Simulation summary

Calculations on Ti₅Fe₃Rh₅Sn₅ (I4̄m2) (double counting: fixed, bands: r2scan, kelvin: 600) with r²SCAN+DMFT at 600 K with a fixed double counting, paramagnetic yield a PM-state E_gap (DMFT) of 0.0 eV, a largest PM-state long-lived site magnetic moment along one axis calculated with DMFT of 0.75 μB and a maximum instantaneous local moment along a single axis (DMFT) of 1.77 μB.